Compound	Space group	Functional	E_mix (ref. Sr₄PbTe₅ and Ba₄PbTe₅, both I4/mmm) [meV atom⁻¹]	Orientationally averaged effective hole mass (harmonic average) [mₑ]
Ba2Sr2PbTe5	Amm2	PBEsol	15.04	0.400